Within transition-state theory on RPBE//r2SCAN+rVV10, the etch step (*Ge)GeF3 + HF(g) + HF(g) → *GeH + GeF4(g) + HF(g) (HF breaking the last Ge-Ge back bond, with a second HF as the proton's relay; once the site has reacted with 2 HF) on hydrogen-terminated germanium (111) with one Ge-H bond per top-layer atom (supercell cross-section 1.25 nm²) (remark: r2SCAN+rVV10 missed its lab check on barriers; other bonds change too) is found to have a log10 of the elementary-step rate constant in s⁻¹ from the adsorbed state at T = 25 °C of -26.8 and a log10 of the elementary-step rate constant in s⁻¹ from the adsorbed state at T = 250 °C of -10.5.
The etch step (*O)SiF3 + HF(g) + NH3(g) → *OH + NH3(g) + SiF4(g) (HF breaking the last Si-O back bond, with NH3 as the proton's relay; once the site has reacted with 2 HF) on α-cristobalite SiO2(101) with 4.9 NH2 per nm² (1.63 nm² cell) was studied in transition-state theory on HSE06-D3(BJ)//r2SCAN+rVV10 (remark: r2SCAN+rVV10 missed its lab check on barriers; the products lie above the transition state; the surface is metastable, as it has a lower form), where its log10(k/s⁻¹) at 25 °C, from an intermediate equals 3.3, its log10(k/s⁻¹) at 250 °C, from an intermediate equals 7.7 and its log10(k/s⁻¹) at 600 °C, from an intermediate equals 10.1.
Within transition-state theory on r2SCAN+rVV10, the etch step (*Si)3Si(OH) + HCl(g) → (*Si)3SiCl + H2O(g) (HCl replacing OH) on (111)-oriented Si with 100% of its top-layer atoms carrying one OH apiece (supercell cross-section 1.15 nm²) (remark: this method missed its lab check on barriers; a higher saddle may lie on the way; the saddle covers only a later part of the step) is found to have a log10 of the elementary-step rate constant in s⁻¹ from the adsorbed state at T = 25 °C of 1.1, a log10 of the elementary-step rate constant in s⁻¹ from the adsorbed state at T = 250 °C of 6.1 and a log10 of the elementary-step rate constant in s⁻¹ from the adsorbed state at T = 600 °C of 8.8.